Simulation summary

tetragonal Fe2 Mg4 Rh8 Sc1 Zr1 (I4/mmm, no. 139) by PBEsol+DMFT → largest local d moment surviving at long times in the paramagnet 2.984 μ_B, largest instantaneous d-shell moment m_inst 3.114 μ_B
MnNiGa (P63/mmc) by PBEsol+DMFT → largest local d moment surviving at long times in the paramagnet 3.161 μ_B, largest instantaneous d-shell moment m_inst 3.405 μ_B